Simulation summary

Formula & Space group & System & Theory & Remark & Result \\
\hline
amorphous Ga2O3 & - & Ga atom (bonded to 4 O; 3.29 Å from the defect) (the higher in coupling of 2 such) at interstitial H (charge -1; as H on metal; nearest metals Ga at 1.6 Å, Ga at 1.8 Å, Ga at 3.3 Å, Ga at 3.3 Å and Ga at 3.4 Å) & HSE06 on r2SCAN geometries & such values missed their lab check; a learned potential made the glass; usually not the lowest form at this charge; the sign means little, as η is near 1 & ⁷¹Ga QCC (C_Q) 27.9 MHz \\
ScAl & Pm-3m & Y migration by the vacancy mechanism, on Sc's site, paired with a vacancy of Sc & r2SCAN & not checked against measurements; the whole cell distorts, so it may depend on the cell's size; an upper bound; activation energies built on it missed their lab check & migration energy for three-dimensional diffusion 1.68 eV; energy of the highest solute–vacancy exchange transition state above the lowest-energy solute–vacancy pair 1.38 eV \\
GaEt3 adsorbed on fluorinated rutile SnO2(110), with 4.7 terminal F and 4.7 bridging F per nm² & - & not dissociated, surface concentration 0.78E14 cm-2 & r2SCAN+rVV10 & not checked against measurements; the gap nearly closes, so it's sensitive to the cell and method; depends on the slab's thickness; at best metastable, as a reacted form is lower in r2SCAN+rVV10 & E$_{slab}$+ads − E$_{slab}$ − E$_{ads}$,free -1.60 eV \\
monoclinic HfO$_{2}$(-111) hydroxylated to 2.3 bridged and 2.3 terminal OH groups/nm² & - & surface Hf atom (bonded to 6 O, and to Cl of the adsorbate; 1.6 Å below the adsorbate-free surface's top heavy atom; one of 2 alike) beside intact adsorbed SOCl2, adsorbate coverage of 0.76 per nm² & HSE06 ΔSCF on r2SCAN+rVV10 geometries & its lab check passed, but had no case like this; partly dissociated, with a bond stretched by over 18%; its calibration, in a metal, may not carry over; at best metastable, as a reacted form is lower; less sure for a transition metal in a compound & BE(Hf 4f7/2) relative to E$_{vac}$ of the surface prior to adsorption (single-line experimental calibration) 21.50 eV \\